{"formula": "columnar-ordered La-substituted wurtzite AlN (La on 25% of cation sites, filled columns parallel to the c axis)", "case": "no applied stress, Al36La12N48 supercell, polarity inversion in 48 f.u. via the lowest-energy unconstrained route found", "xc": "r2SCAN meta-GGA", "remark": "not checked against measurements", "ferroelectric switching barrier [meV per formula unit]": 61.1}
{"formula": "Sc-substituted wurtzite GaN (50% cation-site substitution)", "case": "(0001) film, ε_xx = ε_yy = -3%, single SQS cell (Ga24Sc24N48), lowest unconstrained switching pathway found, 48 f.u. switched", "xc": "r2SCAN meta-GGA", "remark": "not checked against measurements", "ferroelectric switching barrier [meV per formula unit]": 77.0}